First-principles data

AlCdSbSe (Pmn2₁) was studied in r²SCAN+rVV10, where its me* equals 0.12 m₀.
Within r2SCAN, V₂Tl₂Cs₂O₇ (P3m1) is found to have a me* of 5.67 m₀.
BiCuW2O8 (P-1) was studied in r2SCAN, where its me* equals 1.45 m₀.
Within r²SCAN+rVV10, CaCsI₃ (P6₃/mmc) is found to have a me* of 0.79 m₀.
Within r2SCAN, SnCdSrO₄ (P2/m) is found to have a me* of 0.30 m₀.
Within r2SCAN, GaSi₃P (R3m) is found to have a me* of 0.34 m₀.
ThTeO₅ (C2/c) was studied in r2SCAN, where its me* equals 0.52 m₀.
CaTeO₃ (Pnma) was studied in r2SCAN, where its me* equals 1.43 m₀.
TiMgN₂ (R3̄m) was studied in r2SCAN, where its me* equals 0.49 m₀.
Within r2SCAN, LiSnCN₃ (R3m) is found to have a me* of 0.36 m₀.
In₂BaBr₄ (Pmmn) was studied in r²SCAN+rVV10, where its me* equals 0.44 m₀.
Sr8TiSn3O16 (Immm) was studied in r2SCAN, where its me* equals 3.90 m₀.